First-principles data

- clean (0001) surface of ruthenium, reaction AlEt3 → AlEt2* + Et* (AlEt3 = triethylaluminium) at a full inhibitor layer of aniline (bound by aniline → C6H6N* + ½ H2; 1.9 per nm²), less one molecule per cell,, 1.57 nm² periodic slab model: rev-vdW-DF2//r2SCAN+rVV10 (remark: not checked against measurements) reaction energy (from the separated reactants to the adsorbed products) -2.44 eV
- amorphous In-Ga-Zn-O (In:Ga:Zn = 1:3:2), Zn atom (bonded to 5 O at 1.92 to 2.24 Å), pristine, quenched model 3: LAK on r2SCAN geometries (remark: such values missed their lab check; a learned potential made the glass) quadrupole coupling C_Q of ⁶⁷Zn 9.4 MHz
- substitutional carbon on the nitrogen sublattice of an unsupported β-ZrNCl monolayer: HSE (remark: such sites, shapes and spins missed their lab check) net spin moment (charge +2) 1 μB, distance from the C atom to its nearest neighbour, N (charge +2) 1.41 Å, Bader charge of the C atom (charge +2) -0.73 e, net spin moment (charge +1) 0.0 μB, distance from the C atom to its nearest neighbour, N (charge +1) 1.56 Å, Bader charge of the C atom (charge +1) -1.18 e
- BN in F-43m, Hf on B's site: r2SCAN with HSE06 band edges (remark: a further charge may be stable; this method missed its lab check) highest stable charge 1 e, lowest stable charge 0.00 e
- a-SiC:H (42 at.% H, Si40C44H60), reaction Si-C + H2 → Si-H + H-C of one molecule with one Si-C bond, site-averaged over 3 representative bonds: rev-vdW-DF2 on r2SCAN+rVV10 geometries (remark: the same calculation in r2SCAN+rVV10 missed its lab check on reaction energies; the glass is a bond-switching model) reaction energy (from the free gas and the empty glass, negative if favourable) 0.66 eV
- the gas-phase dissociative electron attachment e⁻ + SeO2(OH)2 → SeO2(OH)⁻ + OH: ωB97M-V//ωB97X-D3(BJ) (remark: not checked against measurements) thermochemical threshold energy at 0 K -1.14 eV
- bcc Ta, Ta-vacancy-assisted migration of Ta-site Sn, path: the lowest for long-range travel: r²SCAN migration barrier 1.01 eV
- bare NiSi(010), in the setting Pnma, whose b is the shortest axis, surface Si atom (bonded to 4 Ni and Si, and to Al of the adsorbate; 0.1 Å above the adsorbate-free surface's top heavy atom) beside reacted AlH3(NMe3) (split into C3H11AlN (on Ni and Si) and H (on Si)), coverage 0.89 per nm²: RPBE ΔSCF on r2SCAN+rVV10 geometries (remark: its lab check passed, but had no case like this; the thin slab distorts; the surface is metastable, as it has a lower form; other products may be lower) core-level Si 2p3/2 binding energy (from the Fermi level, calibrated to one measured line) 98.99 eV, core-level Si 2p3/2 binding-energy shift (relative to the substrate's own line) -0.69 eV
- vacancy on the Ge site of free-standing puckered single-layer GeS: r2SCAN+rVV10 (remark: not checked against measurements) formation energy when neutral (from diamond-structure Ge) 1.06 eV, formation energy when neutral (Ge-rich) 1.06 eV, formation energy when neutral (S-rich) 0.74 eV
- SiClCH3* → SiCH3* + Cl* step on the Ni-terminated δ-Ni2Si(100) slab (axes b < a < c): RPBE//rev-vdW-DF2 activation barrier from the adsorbed reactant 0.07 eV
- the gas-phase dissociation GeMe3(NHMe)⁺ → GeMe3 + NHMe⁺ (rearranged): ωB97M-V//ωB97X-D3(BJ) (remark: not checked against measurements) dissociation energy at 0 K 1.74 eV
- Ta/Mo(110) (bcc) with one Ta adatom per cell, simulation cell covering 112 Å² of surface: LAK + Boltzmann transport (remark: the same calculation in r2SCAN missed its lab check) diffuseness 1 - p of electron scattering (share of drift momentum lost, 0 if specular) 0.423, added resistivity times thickness per surface of a thick film (averaged over current directions) 4.60 μΩ cm nm, added resistivity times thickness per surface of a thick film (current along [001]) 5.65 μΩ cm nm, added resistivity times thickness per surface of a thick film (current along [1-10]) 3.56 μΩ cm nm, diffuse-scattering cross-section per defect 37.0 Å², rise in resistivity times thickness over the clean surface's, scaled to one defect per nm² 4.03 μΩ cm nm
- CH adspecies on the Si termination of tetragonal MoSi2(112): RPBE//rev-vdW-DF2 (remark: the same calculation in rev-vdW-DF2 missed its lab check; the surface itself rearranges) formation energy (against CH4(g) and H2(g)) 1.18 eV
- gas-phase reaction SbH2(SMe) → SbH + MeSH: PBE0-D3(BJ) magnitude of the transition state's imaginary frequency 577 cm-1, Sb-H distance in the transition state (breaking bond) 1.977 Å, Sb-S distance in the transition state (breaking bond) 2.611 Å, S-H distance in the transition state (forming bond) 1.528 Å
- amorphous In-Ga-Zn-O (In:Ga:Zn = 2:1:2), Zn atom (bonded to 4 O at 1.95 to 1.99 Å), pristine, quenched model 2: r²SCAN (remark: such values missed their lab check; a learned potential made the glass) quadrupole coupling C_Q of ⁶⁷Zn 14.6 MHz, field-gradient asymmetry η 0.32
- GaP, substitutional Ru on the Ga site, N↑ − N↓ equivalent to 2 μB at q = -1 and 3 μB at q = -2: r²SCAN (remark: the spin is unsure) mass-weighted displacement ΔQ between the charge states (-1/-2) 1.80 amu^½ Å, largest displacement of an atom between the charge states (-1/-2) 0.10 Å